Calculated properties

[r²SCAN] RuAl (Pm-3m), Ti on Ru's site at the top of the slip by [001] on (110) (remark: this method probably overstates the magnetism): local magnetic moment on Ti in the site adjacent to the fault plane = 0.03 μ_B, m_Ti away from the fault (bulk-like site) = 0.00 μ_B
[r²SCAN] Au (Fm-3m), substitutional Ti solute on the Au site at a coherent (111) twin boundary: local magnetic moment on Ti in the site adjacent to the fault plane = 0.72 μ_B, m_Ti away from the fault (bulk-like site) = 0.71 μ_B